compound  space group  system  measured  method  result
rock-salt HoSb  -  non-spin-polarized  -  r2SCAN+rVV10  density 8.26 g/cm³; states at Fermi level 0.114 per eV per atom
Ni2In-type Co₂Ge  -  non-spin-polarized  Co2Ge (hexagonal, P63/mmc): density = 8.91 g/cm³  r2SCAN  density 9.45 g/cm³; cohesive energy 4.32 eV/atom; states at Fermi level 0.867 per eV per atom
SiSeS  P2₁/c, no. 14  -  SiSeS (phase not stated): density = 2.67 g/cm³ (orthorhombic, shock-synthesised, X-ray density)  r2SCAN  density 2.87 g/cm³; energy above competing phases 8 meV/atom; cohesive energy 4.02 eV/atom
Cu₂CdSiSe₂S₂  C2, no. 5  -  -  r2SCAN+rVV10  density 4.99 g/cm³; energy above competing phases 13 meV/atom; cohesive energy 3.78 eV/atom
V₆CrGe  Pm3̄, no. 200  -  -  r2SCAN  density 6.78 g/cm³; energy above competing phases 19 meV/atom; cohesive energy 4.61 eV/atom; states at Fermi level 0.51 per eV per atom
Ba₂FeZr₃F₂₀  P1, no. 1  -  -  r2SCAN  density 3.89 g/cm³; energy above competing phases 42 meV/atom; cohesive energy 5.41 eV/atom
Sc₅HfC₄  C2/m, no. 12  -  -  r2SCAN  density 4.82 g/cm³; energy above competing phases 21 meV/atom; cohesive energy 6.38 eV/atom; states at Fermi level 0.19 per eV per atom
MoCoGe  Pnma, no. 62  -  -  r2SCAN  density 9.49 g/cm³; energy above competing phases 50 meV/atom; cohesive energy 4.81 eV/atom; states at Fermi level 0.47 per eV per atom